DFT results

- CH3N* → CH2N* + H* step on the (001) face of Al/Cu-terminated η2-CuAl, indexed with b < c < a: r²SCAN+rVV10//rev-vdW-DF2 (remark: the same calculation in rev-vdW-DF2 missed its lab check) transition-state energy relative to the adsorbed reactant 0.38 eV
- reaction AlH(N(CH3)2)2* → AlH(N(CH3)2)* + N(CH3)2* on Al-terminated NiAl(100): r²SCAN+rVV10//rev-vdW-DF2 (remark: the same calculation in rev-vdW-DF2 missed its lab check) transition-state energy relative to the adsorbed reactant 0.97 eV, saddle-point energy with respect to the gaseous reactant -2.73 eV
- reaction chd* → cyclo[CH2CHCHCHCHCH]* + H* on Rh(111) precovered with 1.9 acac per nm², 1.57 nm² cell, acac: acetylacetonate, chd: 1,3-cyclohexadiene: rev-vdW-DF2 (remark: this method missed its lab check on clean surfaces' barriers) transition-state energy relative to the adsorbed reactant 0.24 eV
- reaction SiH2Cl2* → SiH2Cl* + Cl* on Ni-terminated δ-Ni2Si(100) (axes b < a < c) precovered with 5.7 Cl per nm², 1.05 nm² cell: optB88-vdW//rev-vdW-DF2 (remark: the same calculation in rev-vdW-DF2 missed its lab check on clean surfaces' barriers; the layer rearranges into a higher form than its reference, and a lower one may exist; the barrier may be too high, as the path starts above the reactants' lowest state) transition-state energy relative to the adsorbed reactant 0.77 eV
- reaction Co(iPr-amd)2* → Co(CH3CH(CH3)NC(CH2)NCH(CH3)CH3)(iPr-amd)* + H* on Si-terminated CoSi2(111) precovered with 0.7 iPr-amd per nm², 1.49 nm² cell, iPr-amd: N,N'-diisopropylacetamidinate: r²SCAN+rVV10//rev-vdW-DF2 (remark: the same calculation in rev-vdW-DF2 missed its lab check on clean surfaces' barriers; the barrier may be far too high, as the path may not begin at the reactant's lowest pose; may be bound too weakly, as this method favours another spin) transition-state energy relative to the adsorbed reactant 1.88 eV, saddle-point energy with respect to the gaseous reactant 0.29 eV
- the reaction Mo(C6H6)(CO)3* → Mo(cyclo[CCHCHCHCHCH])(CO)3* + H* on Mo(110) precovered with 9.1 NH per nm², 1.75 nm² cell: rev-vdW-DF2 (remark: this method missed its lab check on clean surfaces' barriers; the layer rearranges into a lower form than its reference; the barrier may be too high, as the path starts above the reactants' lowest state; counts from the reactant's rearranged layer; the top may be too high, as its layer is in a higher form than the reactant's) transition-state energy relative to the adsorbed reactant 1.53 eV
- Si(CH3)(CHCH2)* → SiCH3* + CH2CH* on the Al/Cu-terminated θ-CuAl2(101) surface: r²SCAN+rVV10//rev-vdW-DF2 (remark: the same calculation in rev-vdW-DF2 missed its lab check; the surface itself rearranges) transition-state energy relative to the adsorbed reactant 0.68 eV
- bond-breaking step CH3OH* → CH2OH* + H* on oxygen-precovered ruthenium (0001), 5.9 O nm⁻², 1.02 nm² cell: RPBE//rev-vdW-DF2 (remark: the barrier may be too high, as the path starts above the reactants' lowest state) transition-state energy relative to the adsorbed reactant 1.22 eV, reverse barrier height, Eb,rev, from products at infinite separation on the surface 0.50 eV, change in apparent activation energy relative to the clean surface, both measured from the gas phase 0.15 eV
- decomposition of surface-bound (CH3)2NNH2 to surface-bound CH3N(CH2)NH2 and H on Ir(111) with 2.9 coadsorbed PF3 per nm², 1.03 nm² cell: optB88-vdW//rev-vdW-DF2 (remark: the same calculation in rev-vdW-DF2 missed its lab check on clean surfaces' barriers) transition-state energy relative to the adsorbed reactant 1.05 eV, change in apparent activation energy relative to the clean surface, both measured from the gas phase 0.02 eV
- surface reaction Ni(CH2CHCH2)2(a) → Ni(CH2CHCH2)(a) + CH2CHCH2(a) on NiSi(010) terminated by both Ni and Si atoms (cell with b < a < c): optB88-vdW//rev-vdW-DF2 (remark: the same calculation in rev-vdW-DF2 missed its lab check) transition-state energy relative to the adsorbed reactant 0.32 eV, saddle-point energy with respect to the gaseous reactant -3.04 eV
- reaction ScI* → Sc* + I* on Sc/Si-terminated ScSi(010) (axes c < a < b): optB88-vdW//rev-vdW-DF2 (remark: the same calculation in rev-vdW-DF2 missed its lab check) transition-state energy relative to the adsorbed reactant 0.58 eV
- the reaction Si3H8* → SiH3SiHSiH3* + H* on Si-terminated NbSi2(10-12) precovered with 7.8 CH3 per nm², 1.53 nm² cell: r²SCAN+rVV10//rev-vdW-DF2 (remark: the same calculation in rev-vdW-DF2 missed its lab check on clean surfaces' barriers; the surface itself rearranges; it may split as it lands; the barrier may be too high, as the path starts above the reactants' lowest state; the layer rearranges into a higher form than its reference, and a lower one may exist; may include a further rebuilding of the surface) transition-state energy relative to the adsorbed reactant 1.52 eV
- *CH3F → *CH3 + *F over Co(0001): rev-vdW-DF2 (remark: this method missed its lab check; the barrier may be too low, as DFT didn't follow the whole path) transition-state energy relative to the adsorbed reactant 1.07 eV, saddle-point energy with respect to the gaseous reactant 0.85 eV
- reaction H2O* → OH* + H* on Si-terminated PtSi(011) (axes b < a < c) precovered with 7.6 O per nm², 1.58 nm² cell: r²SCAN+rVV10//rev-vdW-DF2 (remark: the same calculation in rev-vdW-DF2 missed its lab check on clean surfaces' barriers; the surface itself rearranges; the layer rearranges into a lower form than its reference; the layer has a lower arrangement that the search missed; counts from the reactant's rearranged layer; may include a further rebuilding of the surface) transition-state energy relative to the adsorbed reactant 0.66 eV
- F loss from MoF6* to give MoF5* and F* on the Si-terminated (110) facet of Mo3Si already carrying 7.4 Cl adatoms per nm², 1.35 nm² cell: optB88-vdW//rev-vdW-DF2 (remark: the same calculation in rev-vdW-DF2 missed its lab check on clean surfaces' barriers; the layer rearranges into a higher form than its reference, and a lower one may exist) transition-state energy relative to the adsorbed reactant 0.17 eV
- the reaction Al(CH3)2Cl* → Al(CH3)Cl* + CH3* on Al-terminated Al3Ti(110) precovered with 8.6 Br per nm², 1.4 nm² cell: rev-vdW-DF2 (remark: this method missed its lab check on clean surfaces' barriers; the surface itself rearranges; the layer rearranges into a lower form than its reference; the layer has a lower arrangement that the search missed; counts from the reactant's rearranged layer; the top may be too high, as its layer is in a higher form than the reactant's; may include a further rebuilding of the surface; a lower path, on which other bonds change too, may exist; only an estimate, as no saddle converged) transition-state energy relative to the adsorbed reactant 4.28 eV
- reaction Co(acac)2* → Co(CH3C(O)CHC(CH2)O)(acac)* + H* on Co/Si-terminated CoSi(100) precovered with 14.1 Si per nm², 1.56 nm² cell, acac: acetylacetonate: RPBE//rev-vdW-DF2 (remark: the surface itself rearranges; an adsorbed state may be short-lived; the reactant is unbound in this method, so this means little) transition-state energy relative to the adsorbed reactant 1.26 eV
- reaction Ru(acac)2(CO)2* → Ru(acac)(CO)2* + acac* on Al-terminated RuAl(100) precovered with 4.3 C2H5 per nm², 1.61 nm² cell, acac: acetylacetonate: r²SCAN+rVV10//rev-vdW-DF2 (remark: the same calculation in rev-vdW-DF2 missed its lab check on clean surfaces' barriers; only an estimate, as no saddle converged) transition-state energy relative to the adsorbed reactant 0.73 eV
- reaction cyclo[C(CH3)CH2CH2CHCH]* → MeCpH* + H* on Hf/N-terminated HfN(100), MeCpH: 1-methylcyclopentadiene: rev-vdW-DF2 (remark: this method missed its lab check) transition-state energy relative to the adsorbed reactant 1.18 eV
- reaction cyclo[CH2CH2CHCHCH]* → CpH* + H* on Si-terminated ZrSi2(021) (axes c < a < b): RPBE//rev-vdW-DF2 transition-state energy relative to the adsorbed reactant 1.19 eV
- CHC* dissociation to C2* and H* on the Al/Rh-terminated RhAl(110) surface at a preadsorbed Al coverage of 15.8 nm⁻², 1.01 nm² cell: optB88-vdW//rev-vdW-DF2 (remark: the same calculation in rev-vdW-DF2 missed its lab check on clean surfaces' barriers; the surface itself rearranges; an adsorbed state may be short-lived) transition-state energy relative to the adsorbed reactant 1.63 eV
- the reaction Al(CH3)Br* → Al(CH3)* + Br* on Al-terminated D023-ZrAl3(110): rev-vdW-DF2 (remark: this method missed its lab check) transition-state energy relative to the adsorbed reactant 0.06 eV
- dissociation of adsorbed AlCl3 into AlCl2* and Cl* on Al-terminated Al3Ta(110) bearing 8.6 CH3O per nm², 1.4 nm² cell: optB88-vdW//rev-vdW-DF2 (remark: the same calculation in rev-vdW-DF2 missed its lab check on clean surfaces' barriers; the surface itself rearranges; the layer rearranges into a lower form than its reference; it may split as it lands; the saddle has no imaginary mode on a rigid slab; counts from the reactant's rearranged layer; the top may be too high, as its layer is in a higher form than the reactant's) transition-state energy relative to the adsorbed reactant 1.71 eV
- the reaction Pt(CH3)(CO)2* → Pt(CO)2* + CH3* on Pt(111): RPBE//rev-vdW-DF2 (remark: a ligand is bound by another atom than usual; the barrier may be too low, as DFT didn't follow the whole path; an earlier saddle may be higher) transition-state energy relative to the adsorbed reactant 0.42 eV